With HSE06 on r2SCAN geometries, we obtain for a Zn atom (bonded to 4 O; 3.69 Å from the defect) at an O vacancy holding two H (charge +2; as one H on metal and a hydroxyl; the missing O was bonded to 2 In, 1 Ga and 1 Zn; nearest metals Ga at 1.9 Å, Zn at 2.1 Å, In at 2.3 Å, In at 2.5 Å and Zn at 3.3 Å) in amorphous InGaZnO₄ quenched at 3 K/ps (remark: such values missed their lab check; a learned potential made the glass) a quadrupole coupling C_Q of ⁶⁷Zn of -20.6 MHz.